We ran hybrid DFT (HSE06) on V_N + S near the Si<sub>3</sub>N<sub>4</sub>/Si(001) interface (0.1 Å deep in Si, measured from interface 1) (remark: one site in one model) and found that its total spin magnetization in charge state -1 is 0.00 μ_B, its nearest-neighbour distance of the S atom (S–Si), q = -1 is 2.169 Å and its IAO atomic charge of S for the defect in charge state -1 is -0.39 e.
We ran hybrid DFT (HSE06) on O adatom on a freestanding 1T-phase SnS<sub>2</sub> monolayer (remark: the same atoms are lower as another defect; such sites, shapes and spins missed their lab check) and found that its net magnetic moment from spin at q = 0 is 0.0 μ_B, its shortest O–S bond length, charge state 0 is 1.57 Å, its Δz of O above the outermost atomic plane (q = 0) is 0.28 Å and its Bader charge of O for the defect in charge state 0 is -1.25 e.
We ran hybrid DFT (HSE06) on V_O + 2 H near the a-HfO<sub>2</sub>/a-In<sub>2</sub>O<sub>3</sub> interface (within non-crystalline HfO<sub>2</sub>, 2.0 Å from interface no. 1) (remark: one site in one model) and found that its total spin magnetization in charge state +2 is 0.00 μ_B.
We ran hybrid DFT (HSE06) on oxygen vacancy with incorporated fluorine near the interface of amorphous SiO<sub>2</sub> on amorphous InGaZnO<sub>4</sub>, model 2 (within non-crystalline SiO<sub>2</sub>, 5.7 Å from interface no. 2) (remark: one site in one model) and found that its total spin magnetization in charge state +1 is 0.00 μ_B, its nearest-neighbour distance of the F atom (F–Si), q = +1 is 1.572 Å and its IAO atomic charge of F for the defect in charge state +1 is -0.54 e.
When an H atom in an interstitial position near the boundary between monoclinic HfO<sub>2</sub>(001) and amorphous SiO<sub>2</sub> (on the a-SiO<sub>2</sub> side, 1.5 Å from interface 1, bonds: 1 O at charge +1, 1 Hf and 1 Si at charge -1) is calculated with hybrid DFT (HSE06) (remark: one site in one model; the H stays a proton, with its electrons on the stack's own atoms), the total spin magnetization in charge state 0 is 1 μ_B, the nearest-neighbour distance of the H atom (H–O), q = 0 is 0.962 Å, the IAO atomic charge of H for the defect in charge state 0 is 0.44 e and the largest Hirshfeld atomic magnetic moment, on Hf, in charge state 0 is 0.33 μ_B.
When the in-layer Se interstitial in free-standing GaSe monolayer is calculated with hybrid DFT (HSE06) (remark: such sites, shapes and spins missed their lab check), the net magnetic moment from spin at q = +2 is 0.0 μ_B, the net magnetic moment from spin at q = +1 is 1 μ_B, the net magnetic moment from spin at q = 0 is 0.0 μ_B, the net magnetic moment from spin at q = -1 is 1 μ_B and the net magnetic moment from spin at q = -2 is 0.0 μ_B.
We ran hybrid DFT (HSE06) on Nb substituting for Zr in free-standing monolayer 1T-ZrS<sub>2</sub> (remark: such sites, shapes and spins missed their lab check) and found that its net magnetic moment from spin at q = -1 is 2 μ_B, its shortest Nb–S bond length, charge state -1 is 2.54 Å, its Bader charge of Nb for the defect in charge state -1 is 1.76 e, its net magnetic moment from spin at q = -2 is 3 μ_B, its shortest Nb–S bond length, charge state -2 is 2.58 Å and its Bader charge of Nb for the defect in charge state -2 is 1.62 e.
When an extra Mg atom in silicon-rich hydrogenated amorphous silicon nitride (SiN:H) with 13% H (charge 0, mean over cells) is calculated with DFT (r2SCAN) (remark: the glass is a bond-switching model), the net spin moment at the start of migration is 0 μ_B, the closest-atom distance from Mg at the starting site for migration is 1.90 Å and the deformation energy of the glass, initial site of the hop is 3.89 eV.
When Ni on Mo's site in free-standing monolayer 2H-MoSe2 is calculated with hybrid DFT (HSE06) (remark: the spin is unsure; such sites, shapes and spins missed their lab check), the net magnetic moment from spin at q = +1 is 3 μ_B and the net magnetic moment from spin at q = -1 is 5 μ_B.
We ran hybrid DFT (HSE06) on near-interface oxygen vacancy in a-ZrO<sub>2</sub>/a-Al<sub>2</sub>O<sub>3</sub> (distance to interface 2 = 1.1 Å, in a-Al<sub>2</sub>O<sub>3</sub>, nearest neighbors 2 × Al, 1 × Zr) (remark: one site in one model) and found that its total spin magnetization in charge state +2 is 0.00 μ_B and its d(Al–Al), shortest across the vacancy in the +2 charge state is 2.99 Å.
We ran hybrid DFT (HSE06) on Si in place of C close to the boundary between the SiO<sub>2</sub> film and the 4H-SiC(11-20) substrate (0.3 Å into the 4H-SiC from interface 2, at a site bonded to 1 O + 3 Si) (remark: one site in one model; its depth differs with its charge) and found that its total spin magnetization in charge state -1 is 1 μ_B, its nearest-neighbour distance of the Si atom (Si–O), q = -1 is 1.602 Å, its IAO atomic charge of Si for the defect in charge state -1 is 1.00 e and its largest Hirshfeld atomic magnetic moment, on Si, in charge state -1 is 0.32 μ_B.
When a Si dangling bond (backed by two Si and one O) with Al in place of the Si near the interface of HfO2/SiO2 on Si(001) (distance from interface 1 0.6 Å, within Si, upper (001) face adjoining SiO<sub>2</sub>) is calculated with hybrid DFT (HSE06) (remark: one site in one model), the total spin magnetization in charge state 0 is 0.00 μ_B, the nearest-neighbour distance of the Al atom (Al–O), q = 0 is 1.702 Å and the IAO atomic charge of Al for the defect in charge state 0 is 0.72 e.
When O substituting for Se beside an empty Se site in the other Se sublayer of an unsupported 2H-WSe<sub>2</sub> monolayer is calculated with hybrid DFT (HSE06) (remark: such sites, shapes and spins missed their lab check), the net magnetic moment from spin at q = -1 is 1 μ_B, the shortest O–W bond length, charge state -1 is 2.04 Å and the Bader charge of O for the defect in charge state -1 is -1.16 e.
We ran hybrid DFT (HSE06) on Mo substituting for Zr in free-standing monolayer 1T-ZrSe<sub>2</sub> (remark: such sites, shapes and spins missed their lab check) and found that its net magnetic moment from spin at q = +2 is 0.0 μ_B, its shortest Mo–Se bond length, charge state +2 is 2.33 Å, its Bader charge of Mo for the defect in charge state +2 is 1.39 e, its net magnetic moment from spin at q = +1 is 1 μ_B, its shortest Mo–Se bond length, charge state +1 is 2.33 Å and its Bader charge of Mo for the defect in charge state +1 is 1.37 e.
We ran hybrid DFT (HSE06) on an N vacancy with added 2 H near the interface of SiO2 on GaN(1-100) (GaN side of interface 1, d = 0.5 Å) (remark: one site in one model; the defect moves or rebonds away from this site) and found that its total spin magnetization in charge state 0 is 1 μ_B and its largest Hirshfeld atomic magnetic moment, on Ga, in charge state 0 is 0.53 μ_B.
We ran hybrid DFT (HSE06) on O_i near the a-Al<sub>2</sub>O<sub>3</sub>/a-InGaZnO<sub>4</sub> interface (on the a-InGaZnO<sub>4</sub> side, 2.3 Å from interface 1, bonds: 2 O at charge +2, 2 Ga and 1 Zn at charge -2) (remark: one site in one model) and found that its total spin magnetization in charge state +2 is 0.00 μ_B, its d<sub>min</sub> of the O atom (bond to O, q = +2) is 1.415 Å and its IAO atomic charge of O for the defect in charge state +2 is 0.01 e.
When an N dangling bond (backed by two Ga and one Al) with S in place of the N near the interface of Al2O3 on Al0.25Ga0.75N(0001) (at a depth of 1.3 Å in Al<sub>0.25</sub>Ga<sub>0.75</sub>N, measured from interface 2 between its N face (000-1) and Al<sub>2</sub>O<sub>3</sub>) is calculated with hybrid DFT (HSE06) (remark: one site in one model), the total spin magnetization in charge state 0 is 0.00 μ_B, the nearest-neighbour distance of the S atom (S–Al), q = 0 is 2.236 Å and the IAO atomic charge of S for the defect in charge state 0 is -0.23 e.
When an N vacancy near the interface of Si3N4 on the polar faces of Al0.25Ga0.75N (0.8 Å into the Al0.25Ga0.75N from interface 2, the N face, (000-1), of Al0.25Ga0.75N against Si3N4, at a site bonded to 3 Ga + 1 Si) is calculated with hybrid DFT (HSE06) (remark: one site in one model), the total spin magnetization in charge state +3 is 0.00 μ_B and the minimum cross-vacancy Si-Ga distance, q = +3 is 3.74 Å.
We ran r2SCAN+rVV10 on a single CH<sub>4</sub> molecule on a suspended graphene membrane with a nanopore left by one missing six-membered ring and 6 oxygen atoms replacing the rim carbons (at the vdW adsorption minimum) and found that its M<sub>tot</sub> (spin) is 0.00 μ_B.
We ran hybrid DFT (HSE06) on silicon ad-atom on a single freestanding sheet of 2H-phase MoS<sub>2</sub> (remark: such sites, shapes and spins missed their lab check) and found that its net magnetic moment from spin at q = -1 is 1 μ_B, its shortest Si–S bond length, charge state -1 is 2.22 Å, its Δz of Si above the outermost atomic plane (q = -1) is 1.76 Å and its Bader charge of Si for the defect in charge state -1 is 0.81 e.
When an O vacancy with added F near the interface of HfO2/SiO2 on Si0.75Ge0.25(001) strained to Si (0.1 Å into the amorphous SiO2 from interface 1, the upper (001) face of Si0.75Ge0.25 against SiO2) is calculated with hybrid DFT (HSE06) (remark: one site in one model), the total spin magnetization in charge state +1 is 0.00 μ_B, the nearest-neighbour distance of the F atom (F–Si), q = +1 is 1.785 Å and the IAO atomic charge of F for the defect in charge state +1 is -0.47 e.
We ran hybrid DFT (HSE06) on S on Se's site in free-standing monolayer PdSe2 (pentagonal) (remark: such sites, shapes and spins missed their lab check) and found that its net magnetic moment from spin at q = 0 is 0.0 μ_B, its shortest S–Se bond length, charge state 0 is 2.24 Å, its Bader charge of S for the defect in charge state 0 is -0.34 e, its net magnetic moment from spin at q = -1 is 1 μ_B, its shortest S–Pd bond length, charge state -1 is 2.30 Å and its Bader charge of S for the defect in charge state -1 is -0.40 e.
We ran hybrid DFT (HSE06) on interstitial H near the interface of Si3N4 on the polar faces of GaN (0.9 Å into the amorphous Si3N4 from interface 2, the N face, (000-1), of GaN against Si3N4, bonded to 1 N at charge +1, bonded to 1 Si at charge -1) (remark: one site in one model) and found that its total spin magnetization in charge state +1 is 0.00 μ_B, its nearest-neighbour distance of the H atom (H–N), q = +1 is 1.018 Å and its IAO atomic charge of H for the defect in charge state +1 is 0.30 e.
When an O vacancy near the interface of orthorhombic Hf<sub>0.5</sub>Zr<sub>0.5</sub>O<sub>2</sub>(100) on amorphous SiO<sub>2</sub> (1.9 Å from interface 1 in a-SiO<sub>2</sub>, coordinated by 2 Si) is calculated with hybrid DFT (HSE06) (remark: one site in one model; the defect moves or rebonds away from this site), the total spin magnetization in charge state +2 is 0.00 μ_B and the d(Si–Si), shortest across the vacancy in the +2 charge state is 4.44 Å.
We ran rev-vdW-DF2 on r2SCAN+rVV10 geometries on one H2 molecule on free-standing monolayer h-BN with a single B vacancy (dissociated and chemisorbed) (remark: one such state, which may not be the lowest) and found that its M<sub>tot</sub> (spin) is 1 μ_B.
When H_i near the a-Al<sub>2</sub>O<sub>3</sub>/a-SiO<sub>2</sub> interface (3.6 Å deep in the amorphous SiO<sub>2</sub> measured from interface #2, number of bonds: 1 to O for charge +1 e, 1 to Si for charge -1 e) is calculated with hybrid DFT (HSE06) (remark: one site in one model), the total spin magnetization in charge state 0 is 1 μ_B, the IAO atomic charge of H for the defect in charge state 0 is 0.01 e and the largest Hirshfeld atomic magnetic moment, on H, in charge state 0 is 0.89 μ_B.
We ran hybrid DFT (HSE06) on the Sb-for-Si substitution at an undercoordinated Si site (three Si–N back bonds, one dangling bond) near the interface in SiO<sub>2</sub>-capped Si<sub>3</sub>N<sub>4</sub> (within non-crystalline Si<sub>3</sub>N<sub>4</sub>, 6.8 Å from interface no. 1) (remark: one site in one model) and found that its total spin magnetization in charge state 0 is 0.00 μ_B, its nearest-neighbour distance of the Sb atom (Sb–N), q = 0 is 2.059 Å and its IAO atomic charge of Sb for the defect in charge state 0 is 1.24 e.
When O vacancy with added N near the amorphous Al<sub>2</sub>O<sub>3</sub>/amorphous InGaZn<sub>4</sub>O<sub>7</sub> interface (within non-crystalline Al<sub>2</sub>O<sub>3</sub>, 1.9 Å from interface no. 1) is calculated with hybrid DFT (HSE06) (remark: one site in one model), the total spin magnetization in charge state +1 is 0.00 μ_B, the nearest-neighbour distance of the N atom (N–O), q = +1 is 1.489 Å and the IAO atomic charge of N for the defect in charge state +1 is -0.75 e.
We ran hybrid DFT (HSE06) on near-interface oxygen vacancy in a-Al<sub>2</sub>O<sub>3</sub>/a-In<sub>3</sub>GaZn<sub>2</sub>O<sub>8</sub> (3.2 Å from interface 1 in a-Al<sub>2</sub>O<sub>3</sub>, coordinated by 3 Al) (remark: one site in one model) and found that its total spin magnetization in charge state +1 is 1 μ_B, its d(Al–Al), shortest across the vacancy in the +1 charge state is 3.12 Å and its largest Hirshfeld atomic magnetic moment, on Al, in charge state +1 is 0.37 μ_B.
We ran hybrid DFT (HSE06) on an N vacancy near the interface of Si4O5N2 on Si(001) (1.9 Å into the amorphous Si4O5N2 from interface 2, at a site bonded to 3 Si) (remark: one site in one model) and found that its total spin magnetization in charge state -1 is 0.00 μ_B and its d(Si–Si), shortest across the vacancy in the -1 charge state is 2.30 Å.
When one Se atom on free-standing pristine hexagonal bilayer SiO2 (at the transition state for passing through) is calculated with HSE06-D3(BJ) on r2SCAN+rVV10 geometries, the M<sub>tot</sub> (spin) is 2 μ_B and the theoretical E<sub>g</sub> at Γ (84-atom periodic sheet) is 2.46 eV.
We ran hybrid DFT (HSE06) on W substituting for In, with extra H, close to the interface of amorphous Al<sub>2</sub>O<sub>3</sub> with bixbyite-type In<sub>2</sub>O<sub>3</sub>(001) (6.6 Å inside the bixbyite In<sub>2</sub>O<sub>3</sub> layer, measured from interface 1) (remark: one site in one model) and found that its total spin magnetization in charge state +1 is 1 μ_B and its largest Hirshfeld atomic magnetic moment, on W, in charge state +1 is 0.79 μ_B.